Computed values

| Formula | Symmetry | System | Functional | Remark | Result |
|---|---|---|---|---|---|
| interstitial manganese within the layer of free-standing single-layer 2H-WSe<sub>2</sub> | - | - | r²SCAN+rVV10 | the same atoms are lower as another defect; such values missed their lab check | (1+/0) thermodynamic transition level above the valence band edge 0.49 eV; (1+/0) thermodynamic transition level below the conduction band edge 1.22 eV; ε(+1/0) − E<sub>vac</sub> -4.86 eV; (0/1−) thermodynamic transition level above the valence band edge 1.62 eV; (0/1−) thermodynamic transition level below the conduction band edge 0.09 eV; ε(0/-1) − E<sub>vac</sub> -3.73 eV |
| molybdenum–tantalum neutral-atom pair in isolation | - | vs. E<sub>cm</sub>, classical scattering on the repulsive part of V(r), lowest state found | scalar-relativistic PBE0 | not checked against measurements | diffusion cross-section Q⁽¹⁾ at E = 100 eV 4.61 Å²; diffusion cross-section Q⁽¹⁾ at E = 300 eV 3.16 Å²; diffusion cross-section Q⁽¹⁾ at E = 1000 eV 1.88 Å²; diffusion cross-section Q⁽¹⁾ at E = 3000 eV 1.06 Å² |
| freestanding rutile-type TiO<sub>2</sub> (P42/mnm) nanosheet with (101) faces and a thickness of 6 cation layers | - | 2 adsorbed HF per face in a 2×1 cell (50 Å²) | one-shot HSE06 on r²SCAN+rVV10 orbitals and geometries | not checked against measurements; sensitive to the arrangement of H | ionization energy shift with respect to the bare film (referenced to the bulk band edge, average of both faces) 0.81 eV |
| bare a-InGaZnO<sub>4</sub> | - | surface Ga atom (bonded to 4 O, and to N of the adsorbate; 2.0 Å below the adsorbate-free surface's top heavy atom) beside intact adsorbed Hf(NMe2)4, 0.86 nm⁻² coverage | HSE06 ΔSCF on r²SCAN+rVV10 geometries | its lab check passed, but had no case like this; one small patch, and a learned potential made the glass; partly dissociated, with a bond stretched by over 18% | Ga 2p3/2 BE shift from the substrate signal 0.07 eV |
| regular Ga-O bond near the interface of amorphous SiO2 on β-Ga2O3(010) | - | 1.5 Å into the β-Ga2O3 from interface 1, total charge 0, reaction: Ga-O + H2 → Ga-H + H-O | RPBE | one path at one site in one model; not checked against measurements | IS energy referenced to the separated reactants, neutral site and gas-phase H<sub>2</sub> 1.42 eV; TS energy referenced to the separated reactants, neutral site and gas-phase H<sub>2</sub> 2.57 eV; final-state energy on the reaction path, measured from the unreacted neutral site and isolated H<sub>2</sub> 1.74 eV |
| zinc-blende GeSi | F-43m | Pd on Ge's site, ordered model, neutral, 1e20 defects/cm³ | r²SCAN + T-matrix and Boltzmann transport | this method missed its lab check; rough, as its electronic state depends on the k-points; the real, disordered material conducts heat much less well; rough, as an atom is too loosely held to be harmonic | loss of lattice thermal conductivity (LTC) at 300 K 83 %; thermal resistivity increment ΔW (300 K) 39 m K/kW |
| Cl substituting for one Al atom at a depth of 4.3 Å in Al/Rh-terminated RhAl(110) | - | - | BEEF-vdW on rescaled rev-vdW-DF2 geometries | the same calculation in rev-vdW-DF2 missed its lab check on pure metals | substitution energy ΔE<sub>sub</sub> (Cl source: HCl gas minus 0.5 H<sub>2</sub>, Al sink: solid Al) 6.03 eV |
| 3C-SiC (F-43m) with B on 6.25% of the Si sites (3.0×10²¹ cm⁻³) | - | periodic array of neutral dopants, at the undoped r2SCAN lattice, no spin-orbit coupling | r2SCAN meta-GGA | not checked against measurements | dopant scattering strength for holes 0.17 eV from the band edge at scattering vector 1.02 Å⁻¹, as rms matrix element times cell volume 31 eV Å³ |
| the gas-phase dissociation SnMe3(SiMe3)⁻ → SnMe2(SiMe3) + CH3⁻ | - | - | ωB97M-V//ωB97X-D3(BJ) | not checked against measurements; the ion is at best metastable | ΔE of dissociation at 0 K 2.22 eV |
| Ti(OiPr)4 adsorbed on fluorinated β-Ga2O3(010), with 2.9 terminal F and 8.7 bridging F per nm² | - | coverage 0.49 × 10¹⁴ cm⁻², molecular state | HSE06-D3//r²SCAN+rVV10 | not checked against measurements; the surface is metastable, as it has a lower form | adsorption energy, defined as E(adsorbate/surface) − E(surface) − E(free adsorbate) -3.16 eV |
| a free-standing (001) film of 6 cation layers cut from polar orthorhombic (Pca21) ZrO2 | - | polar axis c, with 2 H2O taken up on each face per 27 Å² cell, faces named by its polarization as cut | r²SCAN+rVV10 | not checked against measurements; the film left that phase as it relaxed, and what it became depends on the search | mean metal–ligand bond distance ⟨d⟩ in metal layer 1 numbered from the positive polar face 2.138 Å; mean metal–ligand bond distance ⟨d⟩ in metal layer 2 numbered from the positive polar face 2.131 Å; mean metal–ligand bond distance ⟨d⟩ in metal layer 3 numbered from the positive polar face 2.128 Å; mean metal–ligand bond distance ⟨d⟩ in metal layer 4 numbered from the positive polar face 2.128 Å; mean metal–ligand bond distance ⟨d⟩ in metal layer 5 numbered from the positive polar face 2.130 Å; mean metal–ligand bond distance ⟨d⟩ in metal layer 6 numbered from the positive polar face 2.138 Å |
| gaseous Ir(PH3) | - | name: (phosphine)iridium | r²SCAN-D4//ωB97X-D3(BJ) | not checked against measurements | IE_v 7.51 eV; IE_ad 7.44 eV; vertical electron affinity 0.68 eV |
| gas-phase dissociation Nb(O)Me3 → NbMe3 + O | - | - | B2GP-PLYP-D3(BJ)//ωB97X-D3(BJ) | not checked against measurements | bond dissociation energy at 0 K 8.29 eV |
| Y-doped layered hexagonal GaN (33.3% of cation sites, layers held flat) | - | epitaxially strained to the (0001) plane of the wurtzite phase at 0% biaxial strain, single Ga<sub>32</sub>Y<sub>16</sub>N<sub>48</sub> SQS | DFT (PBEsol) | not checked against measurements | lattice parameter a 3.397 Å; unit-cell edge c 5.147 Å |
| α-tin monoxide | - | F<sub>O</sub> center | DD-RSH-CAM | this method missed its lab check | highest stable charge state 1 e; lowest stable charge state 0.00 e |
| aqueous cleavage of the Si-H bond of Si(AsH2)(SiH3)(OH)-H (a cluster model of silicon with arsenic) by OH⁻ | - | with 3 extra explicit water molecules and 1 M etchant, via an associative route | B3LYP-D4/C-PCM | this method missed its lab check | Gibbs free energy rise ΔG (25 °C, between the two barrier-defining points of ωB97M-V) 77.1 kJ/mol |
| isolated Cu adatom on a monolayer of Ni grown pseudomorphically on Cu(111) | - | - | DFT (PBEsol) | the added element's arrangement is assumed | adatom–Ni bond length (shortest) at the lowest-barrier diffusion transition state 2.27 Å; perpendicular height at the transition state for the most favourable hop, referenced to the clean surface's highest atom 1.74 Å; Bader charge at the transition state of the lowest-barrier hop 0.10 e; abs(μ<sub>spin</sub>) on the adatom (Hirshfeld, easiest-hop saddle) 0.03 μ_B |
| Mg in place of Zn at the 180° domain wall on (10-10) in wurtzite ZnO | - | the zigzag inversion boundary IDB*, charge 0, one defect per 101 Å² of wall | r²SCAN+rVV10 | - | shortest bond length of Mg at its most favourable position at the domain wall 1.94 Å; QTAIM (Bader) net charge of Mg at its lowest-energy position at the domain wall 1.74 e; min. Mg bond length (preferred domain) 1.95 Å; Q<sub>B</sub>(Mg), lower-energy domain 1.74 e |
| WBr⁻ formation by electron attachment to gas-phase WOBr with loss of a neutral oxygen atom | - | - | ωB97M-V//ωB97X-D3(BJ) | not checked against measurements; a ground state's spin is unsure | 0 K thermochemical limit for the reaction 5.69 eV |
| the gas-phase reaction Al(C2H5)2(CH3O) → AlH(C2H5)(CH3O) + C2H4 | - | - | r²SCAN+rVV10//PBE0-D3(BJ) | the same calculation in ωB97M-V missed its lab check on main-group barriers | activation enthalpy at 298 K (one step) 130.3 kJ/mol |
| ruthenium silicide Ru<sub>2</sub>Si | #62 | Cl<sub>i</sub> center | RPBE + defect scattering theory | not checked against measurements; a host atom left its site as it relaxed | isotropic average of the dilute-limit defect resistivity per at.% 52.9 μΩ cm per at.% |
| a vacancy of O at the 180° domain wall on (100) in polar orthorhombic (Pca21) HfO2 | - | with the tetragonal pattern kept and the polar layers in register, charge 0, defect at (0.25, 0.25, 0.25) of the non-polar parent's cell, 4-fold O site, one defect per 51 Å² of wall, wall moving with oxygen staying in its cation tetrahedron | r²SCAN+rVV10 | not checked against measurements; depends on the cell's width | E<sub>b</sub> of the pristine domain wall (same wall area) 0.308 eV |
| Σ67 (776)[1-10] symmetric tilt grain boundary in bcc Mo | - | - | r2SCAN meta-GGA | - | nearest-neighbor Mo-Mo distance (shortest) 2.40 Å |
| the gas-phase dissociation LuBr → Lu + Br | - | - | ωB97M-V//ωB97X-D3(BJ) | not checked against measurements; includes a large, rough spin-orbit shift; an atom's spin-orbit lowering may be too small | bond dissociation energy at 0 K 4.85 eV |
| splitting of W(C<sub>6</sub>H<sub>6</sub>)<sub>2</sub>* into W(C<sub>6</sub>H<sub>6</sub>)* and C<sub>6</sub>H<sub>6</sub>* on the tetragonal WSi<sub>2</sub>(112) surface with silicon as the outermost layer | - | - | harmonic transition-state theory on optB88-vdW//rev-vdW-DF2 | the same calculation in rev-vdW-DF2 missed its lab check on barriers; the path may rise further; the barrier may be far too high, as the path may not begin at the reactant's lowest pose; only an estimate, as no saddle converged | log₁₀ of the forward rate constant k<sub>f</sub> (s⁻¹) at 200 °C -7.4; log₁₀ of the forward rate constant k<sub>f</sub> (s⁻¹) at 300 °C -3.7; log₁₀ of the forward rate constant k<sub>f</sub> (s⁻¹) at 400 °C -1.1; log10 of the reverse reaction rate per site in s⁻¹ at unit coverages and 300 °C -33.1; log10 of the reaction probability per incident gas molecule at 300 °C -9.8 |
| gas-phase abstraction Ir(MeCp)(cod) + CH3 → Ir(cyclo[C(CH2)CHCHCHCH])(cod) + CH4 | - | cod: 1,5-cyclooctadiene | r²SCAN-D4//ωB97X-D3(BJ) | the same calculation in ωB97M-V missed its lab check on activation energies | enthalpy of activation at 298 K (doublet pathway, from separated reactants) 26.5 kJ/mol |
| tetragonal BaTiO<sub>3</sub>(001) film (space group P4mm) between two short-circuited SrO-terminated SrMoO<sub>3</sub>(001) electrodes | - | monodomain ferroelectric of 17 cation planes with TiO<sub>2</sub> terminations, cubic-perovskite-type SrMoO<sub>3</sub> epitaxially strained to it, atomically sharp interfaces | r²SCAN+rVV10 | this method missed its lab check; carriers spilled into the film in r2SCAN+rVV10, so barriers and fields reflect a pinned band edge, not the interface; includes any change in the interface's bonding | change in electron Schottky barrier height on polarization reversal (P away from minus toward the electrode) 0.47 eV; thick-film-scaled ΔΦ<sub>B</sub> for electrons (P away from electrode − P toward electrode) 0.66 eV; effective charge-screening length l<sub>eff</sub> 0.085 Å |
| SiMe3F adsorbed on α-quartz SiO2(0001) with 9.7 geminal silanols per nm² | - | coverage 0.70 per nm², intact | r²SCAN+rVV10 | this method missed its lab check | adsorption energy, defined as E(adsorbate/surface) − E(surface) − E(free adsorbate) -0.49 eV |
| α-PbO2-type TiO2 with 1 Ca for Ti and 2 Ta for Ti in 8 formula units | - | lowest arrangement found, stress-free | HSE06 on r²SCAN+rVV10 geometries | the same calculation in r2SCAN+rVV10 missed its lab check; functionals give different forms of the α-PbO2-type cell; these methods wrongly put other TiO2 phases below rutile; the α-PbO2-type cell's phonons weren't tested | energy relative to rutile -30.8 meV per formula unit |
| amorphous Si<sub>3</sub>N<sub>4</sub> surface with 4.3 NH<sub>2</sub> nm⁻² and 4.3 NH nm⁻² | - | reaction N-H* + MoOF4 → N-MoOF3* + HF at a full inhibitor layer of acetic acid (bound by AcOH + NH2* → C2H3O2* + NH3; 4.3 per nm²), less one molecule per cell,, surface cell area 1.16 nm², p = 10 Pa | transition-state theory on HSE06-D3(BJ)//r²SCAN+rVV10 | not checked against measurements; its edge-sharing tetrahedra may be unusually reactive; one patch of a glass that a learned potential made; the slab has a lower form; with estimated vibrations | activation energy of the reaction from the adsorbed state, from the local Arrhenius slope at 400 °C 1.09 eV; log10 of the rate constant from the adsorbed state in s⁻¹ at 400 °C 5.1; log10(k<sub>rev</sub>/s⁻¹) at 400 °C 6.4; Arrhenius activation energy of the gaseous product's desorption step, 400 °C 0.41 eV; log10 k<sub>des</sub> (k<sub>des</sub> in s⁻¹) for the gaseous product at 400 °C 11.2; log10 of the fraction of impinging molecules that react at 400 °C -3.2 |
| asymmetric [111] tilt grain boundary in fcc Ir with misorientation angle 25.9° and boundary planes (-9 16 -7)/(-1 1 0) | - | - | RPBE | not checked against measurements | grain boundary formation energy 1.8 J m⁻² |
| reactant complex of the gas-phase abstraction Ru(dmpd)2 + CH3 → Ru(CH3C(CH2)CHC(CH2)CH2)(dmpd) + CH4 | - | doublet; dmpd: 2,4-dimethylpentadienyl | PBE0-D3(BJ)//ωB97X-D3(BJ) | not checked against measurements | enthalpy relative to the separated reactants at 298 K -3.0 kJ/mol |